[LAK on r2SCAN geometries] amorphous InGaZnO4 of low density (4.75 g/cm³), hydroxyl's O at interstitial H (charge +1) (remark: such values missed their lab check; a learned potential made the glass; some sites aren't minima in HSE06; some sites include a lasting rearrangement of the glass): size of the quadrupole coupling C_Q of ¹⁷O (mean over 33 sites) = 6.01 MHz, size of the quadrupole coupling C_Q of ¹⁷O (lowest of 33 sites) = 3.58 MHz, size of the quadrupole coupling C_Q of ¹⁷O (highest of 33 sites) = 7.49 MHz, scatter (1σ) of the size of the quadrupole coupling C_Q of ¹⁷O (over 33 sites) = 1.00 MHz
[LAK on r2SCAN geometries] amorphous indium gallium oxide with an atomic In:Ga ratio of 1:1, O atom (of those within 4 Å) whose 1s level changes most at an O vacancy (charge +2) (remark: such values missed their lab check; a learned potential made the glass; some sites aren't minima in HSE06; some sites include a lasting rearrangement of the glass): size of the quadrupole coupling C_Q of ¹⁷O (mean over 38 sites) = 3.72 MHz, size of the quadrupole coupling C_Q of ¹⁷O (lowest of 38 sites) = 1.48 MHz, size of the quadrupole coupling C_Q of ¹⁷O (highest of 38 sites) = 6.50 MHz, scatter (1σ) of the size of the quadrupole coupling C_Q of ¹⁷O (over 38 sites) = 1.44 MHz, size of the quadrupole coupling C_Q of ¹⁷O (mean over the 10 sites where it's bonded to 2 In and 1 Ga) = 4.99 MHz, size of the quadrupole coupling C_Q of ¹⁷O (mean over the 3 sites where it's bonded to 2 In and 2 Ga) = 2.68 MHz
[HSE06 on r2SCAN geometries] amorphous gallium zinc oxide with an atomic Ga:Zn ratio of 1:1, hydroxyl's O at interstitial H (charge -1; with two electrons trapped on metals) (remark: such values missed their lab check; a learned potential made the glass; some sites may ionize in a larger cell; most sites include a lasting rearrangement of the glass): size of the quadrupole coupling C_Q of ¹⁷O (mean over 33 sites) = 5.62 MHz, size of the quadrupole coupling C_Q of ¹⁷O (lowest of 33 sites) = 2.80 MHz, size of the quadrupole coupling C_Q of ¹⁷O (highest of 33 sites) = 7.28 MHz, scatter (1σ) of the size of the quadrupole coupling C_Q of ¹⁷O (over 33 sites) = 1.28 MHz, size of the quadrupole coupling C_Q of ¹⁷O (mean over the 12 sites where it's bonded to 1 Ga and 1 Zn) = 6.27 MHz, size of the quadrupole coupling C_Q of ¹⁷O (mean over the 8 sites where it's bonded to 1 Ga and 2 Zn) = 5.20 MHz
[HSE06 on r2SCAN geometries] amorphous In-Ga-Zn oxide (In:Ga:Zn = 1:4:1), hydroxyl's O at interstitial H (charge +1) (remark: such values missed their lab check; a learned potential made the glass; some sites include a lasting rearrangement of the glass): size of the quadrupole coupling C_Q of ¹⁷O (mean over the 6 sites where it's bonded to 1 In and 1 Ga) = 7.14 MHz, size of the quadrupole coupling C_Q of ¹⁷O (mean over the 3 sites where it's bonded to 1 In and 2 Ga) = 3.88 MHz, size of the quadrupole coupling C_Q of ¹⁷O (mean over the 4 sites where it's bonded to 1 In, 1 Ga and 1 Zn) = 5.29 MHz
[DFT (r2SCAN)] amorphous indium zinc oxide with an atomic In:Zn ratio of 1:2, O atom (of those within 4 Å) whose 1s level changes most at an O vacancy (charge 0) (remark: such values missed their lab check; a learned potential made the glass; some sites may ionize in a larger cell; some sites aren't minima in HSE06; some sites include a lasting rearrangement of the glass): size of the quadrupole coupling C_Q of ¹⁷O (mean over the 9 sites where it's bonded to 1 In and 3 Zn) = 1.99 MHz